| Compound | Space group | System | Method | Remark | Work function [eV] | observed |
|---|---|---|---|---|---|---|
| WMo2Ni2 | C2/m | (100) surface, 7.9 Å film | DFT-PBE | - | 4.3 | - |
| TaTe2 | P63/mmc | 2D sheet, 2L | optB88-vdW | doubtful | 4.5 | - |
| TaWGe2Si2 | Amm2 | (010) surface, 9.3 Å film | DFT-PBEsol | - | 4.3 | - |
| fcc Ir | Fm-3m | (110) surface, 8.2 Å film | DFT-PBE | - | 5.0 | work function = 5.42 eV (fcc, single crystal, (110) face, field emission retarding potential) |
| K | - | (111) film, about 12 Å thick, with Na for the outermost K | DFT-PBE | - | 2.3 | - |
| EuTe (001) | Fm-3m | 15.9 Å slab | DFT-PBEsol | - | 3.1 | EuTe (Fm-3m): work function = 3.6 eV |
| NiCoSi4 (11-20) | R-3m | 7.5 Å slab | DFT-PBE | - | 5.0 | - |
| VMoN2 | P-6m2 | (11-20) surface, 5.6 Å film | DFT-r2SCAN | - | 3.9 | - |
| Au3Li | Pm-3m | (111) surface, 11.5 Å film | r²SCAN+D3(BJ) | - | 4.7 | - |
| WHfN2 (11-20) | P-6m2 | 5.9 Å slab | DFT-PBEsol | - | 2.6 | - |
| alpha-Ta (111) | - | 13.3 Å slab | DFT-r2SCAN | - | 3.7 | work function = 4 eV (bcc, single crystal, (111) face, thermionic emission) |
| MoWN2 (11-20) | P-6m2 | 5.7 Å slab | DFT-PBEsol | - | 4.5 | - |